DFT results

r2SCAN+rVV10 gives Pb₂Ta₂O₇ (lead pyrotantalate) [Cmc2₁] a shear modulus of 62 GPa and a Young's modulus of 156 GPa.
r2SCAN gives the (0001) surface of Ti3Au4C2 [P63/mmc] a surface energy of 0.55 J/m².